Calculated properties

Na2SeS (P63mc) by GLLB-SC → calculated Eg 2.15 eV
tetragonal NiCo2Fe (No. 119), -1.6% biaxial strain in the (001) plane by MEAM (force field) → volume per atom 11.1 Å^3/atom
Mg2TiO4 (Imma), at 16 GPa by DFT-HSE06 → volume per atom 9.8 Å^3/atom
tetragonal Os3FeTa12 (No. 139) by MACE-MPA-0 (machine-learned potential) (remark: without LO-TO splitting) → maximum zone-center phonon frequency (no LO-TO splitting) 197 cm-1
tetragonal Sn2Cd2STe3 (No. 99), on the lattice of Pb2Sn2STe3 by DFT-PBEsol → DOS near EF (about ±0.2 eV) 0.274 states/eV per atom
trigonal ZnHg2Cd3S6 (No. 156) by DFT-HSE06 → calculated Eg^dir 1.294 eV
triclinic C6H4F4Br2As2 (No. 2) by rVV10 (remark: without LO-TO splitting) → maximum zone-center phonon frequency (no LO-TO splitting) 3062 cm-1
monoclinic VTi2WO8 (No. 10) by DFT (LDA) → net spin moment 0.17 μ_B/atom
rhombohedral CuPdLa2O6 (No. 148), +3% biaxial strain in the (0001) plane by DFT-r2SCAN → DOS near EF (about ±0.2 eV) 0.454 states/eV per atom, elastic strain energy 18.32 meV/atom, mean in-plane stress σ∥ (positive = tensile) 8.051 GPa
monoclinic Cs4Se2TeS3 (No. 9), P1 order with 38% unlike pairs by LC-ωPBE (remark: doubtful: a label or description may not fit the structure that was computed) → calculated Eg 6.86 eV
orthorhombic NiIrMnTa (No. 47) by OFR2 → DOS near EF (about ±0.2 eV) 0.781 states/eV per atom, average vF 3.410 10⁵ m/s, degree of spin polarisation around EF -4.77 %, max. atomic spin moment ms 2.356 Bohr magnetons
monoclinic Zn3Hg3S2Se4 (No. 8) by MACE-MPA-0 (machine-learned potential) (remark: without LO-TO splitting) → maximum zone-center phonon frequency (no LO-TO splitting) 270 cm-1
cubic Co5Zr (No. 216) by PBEsol+SOC → DOS near EF (about ±0.2 eV) 1.315 states/eV per atom, max. atomic spin moment ms 1.657 Bohr magnetons, largest absolute orbital contribution to an atom's magnetic moment 0.094 Bohr magnetons
Mo3Pt2 (P63/mmc) by DFT-PBEsol → DOS near EF (about ±0.2 eV) 1.294 states/eV per atom
orthorhombic IrB (iridium monoboride) (No. 63), +1.5% biaxial strain in the (010) plane by DFT-HSE06 → DOS near EF (about ±0.2 eV) 0.070 states/eV per atom, elastic strain energy 9.805 meV/atom, mean in-plane stress σ∥ (positive = tensile) 9.213 GPa
tetragonal Zn2Pt3V (No. 123), +0.8% biaxial strain in the (001) plane by DFT-r2SCAN → lattice parameter along the a axis 2.808 Å, c 10.86 Å, ρ 14.87 g/cm^3, ⟨dNN⟩ 2.671 Å, min. Pt–1NN distance 2.665 Å, distance from Pt to its farthest first-shell neighbor 2.808 Å